Simulation summary

Calculations on SnSi3 [P3m1] (-2.4% (0001) biaxial strain) with DFT-r2SCAN yield an energy relative to the unstrained cell of 16.25 meV/atom and a mean in-plane stress, positive in tension of -4.769 GPa.
Calculations on rhombohedral Al4C3 (pressurized to 8 GPa) with PBEsol on HSE06 bands + spin-orbit coupling yield an electron mobility at 300 K (mean over directions) of 292.1 cm²/(V s), an electron mobility at 300 K (in the basal plane) of 361.2 cm²/(V s), an electron mobility at 300 K (along c) of 153.9 cm²/(V s), a hole mobility at 300 K (mean over directions) of 21.83 cm²/(V s) and a hole mobility at 300 K (in the basal plane) of 27.57 cm²/(V s).
With CHGNet 0.3.0 (machine-learned potential), we obtain for Si2GeSn [P-4m2] (-1% (001) biaxial strain) a volume of 24.7 Å³ per atom.
With PET-OMAD-S (machine-learned potential), we obtain for In3NAs2 [I-4m2] an elastic constant C44 of 35.11 GPa, a Poisson's ratio (Hill average) of 0.323, a Vickers hardness (empirical estimate) of 4.321 GPa, a longitudinal speed of sound in a polycrystal of 4.262 km/s, a transverse speed of sound in a polycrystal of 2.178 km/s and an elastic Debye temperature of 254.3 K.